Computed values

a tunnelling model on HSE06 with spin–orbit coupling run on Ga for Si in the film (site 7, with 4 Ti, 2 Ge and 2 Si as neighbours) at a contact of amorphous Ti0.33(Si,Ge)0.67 on Si0.5Ge0.5, sample 4 finished: log₁₀ of the contact resistance-area product in Ω·cm² = -8.67
a tunnelling model on HSE06 with spin–orbit coupling run on amorphous Ti0.50Si0.50 contact on Si (sample 3) with B in place of the Si atom at site 2 in the film (adjacent to 4 Ti and 4 Si) finished: log₁₀ of the contact resistance-area product in Ω·cm² = -7.95